Computed values

hydrogenated amorphous silicon carbonitride (SiCN:H) with 39% H (modelled as Si36N22C28H54), reaction Si-C + H2 → Si-H + H-C of one molecule with one Si-C bond, at one 1.85 Å bond picked as typical, with the attacked Si bonded to 1 H, 1 N and 2 C, and the leaving C to 1 H and 3 Si at angles of 106°, 110° and 116° to the bond, at the transition state | r2SCAN+rVV10 (remark: the glass is a bond-switching model; other bonds change too) | QTAIM charge of the attacked Si center: 2.82 e | Bader effective charge of the departing C atom: -1.76 e | net atomic charge of the molecule's attacking H from Bader analysis: -0.60 e | net atomic charge of the transferred H from Bader analysis: 0.11 e